First-principles data

Crystal, Space group, Case, Theory, Remark, Result
1L MgCl2 on 1L SnS2 with parallel alignment and AbC-AbC stacking order, -, "stacking order: bottom → top, anions: uppercase, in-plane lattices: strained to match", optB86b-vdW, not checked against measurements, vertical separation between the closest atomic planes of neighboring layers 3.088 Å; electrostatic potential of the top vacuum region relative to the bottom one 118.5 mV; rigid-layer shear mode frequency 19.2 cm-1; interlayer breathing mode frequency in the rigid-layer approximation 38.1 cm-1
hexagonal TaSi2 (tantalum silicide), #180, "free-standing (10-10) nanofilm (thickness 1.2 nm), 17 atomic layers, symmetric Si termination, as-cut d12 = 0.66 Å to the subsurface Si layer", DFT (r2SCAN), -, density of states at the Fermi level 0.498 states/(eV atom)